CsRbH2Cl4 in I422 by LDA -> electron effective mass m* 0.42 m_0